Simulation summary

HSE06 gives Y₂MgSe₄ spinel a computed least direct gap of 2.18 eV.

r2SCAN+rVV10 predicts that Hg1 I3 Li1 (space group #36) has a volume of 35 Å³/atom.